DFT results

ordered HgS$_{0.5}$Se$_{0.25}$Te$_{0.25}$ [Cm], (010) surface plane, 4.3 Å film by DFT (PBEsol) => electron affinity 4.1 eV
Rh$_{2}$LiAs [Fm$\bar{3}$m], (110) surface plane, 6.2 Å film by r2SCAN+rVV10 => D(E) averaged from about 0.2 eV below to about 0.2 eV above E$_{F}$ 0.415 states/eV per atom
L12 MnNi$_{3}$, (111) surface plane, 6.1 Å film by MEAM (force field) => surface energy 1.6 J m⁻²
ordered Zr$_{0.5}$Ti$_{0.5}$GeSi [F222] by DFT (r2SCAN) => average distance d$_{avg}$ from Zr to the 10 nearest atoms 2.813 Å
gallium antimonide (GaSb) [I$\bar{4}$m2], substitutional Sn impurity at the Ga site (Sn$_{\mathrm{Ga}}$), 25% Sn by PW91 => D(E) averaged from about 0.4 eV below to about 0.4 eV above E$_{F}$ 0.448 states/eV per atom
Sn2GeSiO8 [Cmm2] by DFT (PBEsol) => lattice parameter along the a axis 6.406 Å, cell parameter along the b axis 6.422 Å, lattice parameter c 6.018 Å
Sn$_{3}$Y [Pm$\bar{3}$m], (111) surface plane, 13.3 Å film by DFT (LDA) => mean nearest-neighbour (NN) spacing 3.113 Å, geometric slab thickness excluding atomic radii 10.76 Å, shortest interatomic contact 3.067 Å
ordered Si$_{0.5}$Ge$_{0.5}$O$_{2}$ [I4$_{1}$md] by HSE06@PBE => calculated E$_{gap}$ 5.1 eV
RuBr3 [P63/mcm], neutral Ru vacancy, 24-atom cell, Ru-rich by PET-MAD-S 1.6 (machine-learned potential) (remark: doubtful: it includes the strain energy of another functional's geometry) => defect formation enthalpy ΔH$_{f}$ 2.1 eV
Sc$_{2}$LuN$_{3}$ [C2/m], substitutional Sn impurity at the Lu site (Sn$_{\mathrm{Lu}}$), 1 in 5 by DFT (PBE) => lattice parameter along the a axis 5.626 Å, cell parameter along the b axis 9.747 Å, lattice parameter c 3.247 Å, average bond length at the dopant site (6 nearest neighbors) 2.282 Å, relative change in volume per atom -0.937 %
ordered In$_{0.5}$Al$_{0.5}$P [R3m] by DFT (r2SCAN) => cell volume per atom 23 A^3/atom
ordered In$_{0.4}$Al$_{0.6}$As$_{0.2}$Sb$_{0.8}$ [R3m] by MACE-MPA-0 (machine-learned potential) => compression modulus 47 GPa